rutile HfO2 [P42/mnm], (001) surface, 8.0 Å film; PBEsol; conduction band minimum below the vacuum level 2.01 eV; vs experimental value: HfO2 (phase not stated): electron affinity = 2.7 eV
zinc-blende InSb [F-43m], (110) surface, 7.0 Å film; PBE; conduction band minimum below the vacuum level 4.27 eV; vs experimental value: electron affinity = 4.59 eV (single crystal, (110) face, photoelectric threshold minus gap)
ScGaAlN3 [P3m1], (11-20) surface, 7.6 Å film; PBE; conduction band minimum below the vacuum level 3.25 eV
trigonal AlIn2P2As [P3m1], (11-20) surface, 8.3 Å film; PBE; conduction band minimum below the vacuum level 3.91 eV
alpha-tin monoxide, 2D sheet, 3 layers; PBE+rVV10L; conduction band minimum below the vacuum level 3.88 eV; vs experimental value: SnO (P4/nmm): electron affinity = 3.8 eV (printed film about 4 nm thick, UPS)
tetragonal ordered Cd0.2Zn0.8Se [I-4m2], (100) surface, 4.0 Å film; LDA; conduction band minimum below the vacuum level 3.72 eV
orthorhombic ordered WS1.5Te0.5 [Pmn2_1], 2D sheet, 2 layers; PBE0@PBE (remark: doubtful); conduction band minimum below the vacuum level 4.50 eV
orthorhombic yttrium indium nitride (YIn2N3) [Immm], (010) surface, 7.2 Å film; rev-vdW-DF2; conduction band minimum below the vacuum level 4.17 eV
layered lithium cobalt oxide, (11-20) surface, 8.4 Å film; LAK; conduction band minimum below the vacuum level 4.35 eV
zinc-blende mercury selenide [F-43m], (110) surface, 11.1 Å film; HSE06; conduction band minimum below the vacuum level 4.87 eV
α-PbO2-type SnO2 [Pbcn], (001) surface, 5.3 Å film; LDA; conduction band minimum below the vacuum level 6.62 eV; vs experimental value: SnO2 (P42/mnm): electron affinity = 4.8 eV
AlN [F-43m], (110) surface, 10.8 Å film; HSE06@PBE; conduction band minimum below the vacuum level 2.67 eV; vs experimental value: AlN (phase not stated): electron affinity = 1.9 eV (clean surface, approximate)
cubic cadmium telluride, (110) surface, 20.6 Å film; RPBE; conduction band minimum below the vacuum level 3.92 eV; vs experimental value: CdTe (F-43m): electron affinity = 4.28 eV (p-type)
β-gallium(II) sulfide, 2D sheet, 3 layers; HSE06@PBE; conduction band minimum below the vacuum level 3.70 eV
rhombohedral ordered In0.4Al0.6P0.8As0.2 [R3m], (11-20) surface, 6.0 Å film; r²SCAN; conduction band minimum below the vacuum level 4.87 eV
monoclinic ordered LiGa0.5Al0.5O2 [C2/m], (010) surface, 4.3 Å film; PBE; conduction band minimum below the vacuum level 3.42 eV
rhombohedral ordered InSe0.5S0.5 [R3m], 2D sheet, 3 layers; r²SCAN+D4 (remark: doubtful); conduction band minimum below the vacuum level 4.66 eV
polar orthorhombic zirconia, (100) surface, 10.6 Å film; HSE06@PBE; conduction band minimum below the vacuum level 2.70 eV; vs experimental value: ZrO2 (phase not stated): electron affinity = 2.5 eV
rutile-type silica, (110) surface, 5.9 Å film; HSE06@PBE; conduction band minimum below the vacuum level 3.33 eV; vs experimental value: SiO2 (amorphous): electron affinity = 0.9 eV (300 K, approximate)
phosphorus, 2D sheet; WC; conduction band minimum below the vacuum level 4.14 eV
rhombohedral silver indium telluride [R3m], (11-20) surface, 6.9 Å film; PBEsol; conduction band minimum below the vacuum level 4.67 eV
tetragonal ordered Ga0.2Al0.8P [I-4m2], (100) surface, 3.9 Å film; r²SCAN; conduction band minimum below the vacuum level 3.69 eV
tetragonal thorium silicate [I4_1/amd], (110) surface, 12.6 Å film; HSE06; conduction band minimum below the vacuum level 2.22 eV
molybdenum diselenide, 2D sheet; HSE06; conduction band minimum below the vacuum level 3.64 eV